First-principles data

Compound  Case  Theory  Remark  Result
sulfur vacancy with an added fluorine atom near the interface of amorphous HfO$_2$ deposited on monolayer MoS$_2$  d = 1.5 Å from interface 1 into ML MoS$_2$  HSE06+D3(BJ)  one site in one model; this method missed its lab check  defect level (+1/0) above the valence band edge of monolayer MoS$_2$ 1.28 eV; defect level (0/-1) above the valence band edge of monolayer MoS$_2$ 2.02 eV
interstitial H near the interface of amorphous Al2O3 on monolayer MoS2  0.4 Å into the monolayer MoS2 from interface 2, bonded to 1 O at charge +1, bonded to 1 Al at charge -1  TASK  one site in one model; one charge is only metastable; its depth differs with its charge; the same calculation in HSE06 missed its lab check  defect level (+1/0) above the valence band edge of monolayer MoS$_2$ 3.25 eV
V_O near the a-SiO$_2$/1L-MoS$_2$ interface  layer: amorphous SiO$_2$, distance from interface 1: 4.1 Å, bonded atoms: 2 Si  HSE06+D3(BJ)  one site in one model; one charge is only metastable; this method missed its lab check  defect level (+1/0) above the valence band edge of monolayer MoS$_2$ -1.84 eV; trap depth ε(+1/0) below the monolayer MoS$_2$ CBM 3.96 eV; E$_t$ − E$_v$ (+1/0), a-SiO$_2$ 0.88 eV; E$_{CBM}$(a-SiO$_2$) − ε(+1/0) 6.59 eV